Mg on Ga's site near the interface of amorphous Al2O3 on amorphous InGaZnO4, 0.2 Å into the amorphous InGaZnO4 from interface 2, at a site bonded to 5 O
functional: r2SCAN
remark: one site in one model; a metastable level in HSE06; the glass itself may hold the carrier; involves a charge at which the stack's own anions bond to each other; the same calculation in HSE06 missed its lab check
defect level (+1/0) above E$_{V}$ of a-InGaZnO$_{4}$: 0.72 eV

N_O with an additional H near the a-SiO$_{2}$/a-InGaZnO$_{4}$ interface, model 2, 3.5 Å into the amorphous InGaZnO4 from interface 2
functional: HISS
remark: one site in one model; a metastable level in HSE06; the passivant doesn't stay bonded at the defect; the same calculation in HSE06 missed its lab check
defect level (+1/0) above E$_{V}$ of a-InGaZnO$_{4}$: 1.45 eV

interstitial O atom in the vicinity of the a-HfO$_{2}$/a-InGaZnO$_{4}$ interface, 0.8 Å into the amorphous HfO2 from interface 2, bonded to 1 Hf + 1 In + 1 O at charge 0, bonded to 3 Hf + 1 In at charge -2
functional: r2SCAN
remark: one site in one model; a metastable level in HSE06; not converged with the cell's size; the same calculation in HSE06 missed its lab check
defect level (-1/-2) above E$_{V}$ of a-InGaZnO$_{4}$: 1.23 eV